DFT results

We ran SevenNet-l3i5 (machine-learned potential) on a V_Hf (q = 0) center in trigonal HfPtSe4 in P-3m1 (supercell size: 24 atoms, reference: pure elements) (remark: doubtful: it includes the strain energy of another functional's geometry) and found that its defect formation energy is 6.3 eV. We ran PET-OMat-S+D3(BJ) (machine-learned potential) on a V_Ga (q = 0) center in trigonal InGaN2 in P3m1 (-1% biaxial strain in the (0001) plane of the ordered structure, 36-atom supercell, referenced to the pure elements) and found that its defect formation energy is 7.1 eV. We ran DFT (PBE) on a V_O (q = 0) center (next to 1 Mo) in tetragonal WMoO6 in P4mm ((001) biaxial strain ε = -1.6%, 32-atom cell, relative to the pure elements) (remark: doubtful: it includes the strain energy of another functional's geometry) and found that its defect formation energy is 2.6 eV. We ran SCAN on a V_Zr (q = 0) center (site 2 of 2) in orthorhombic HfZr2TiN4 in Pmm2 (supercell size: 32 atoms, reference: pure elements) (remark: doubtful: it includes the strain energy of another functional's geometry) and found that its defect formation energy is 3.0 eV.